Calculated properties

Bi4SnTe7 (P-3m1), at 300 K by r2SCAN+rVV10 → phonon frequency below which 50% of the heat is carried for a grain size of 100 nm 31 cm⁻¹, phonon frequency below which 90% of the heat is carried for a grain size of 100 nm 96 cm⁻¹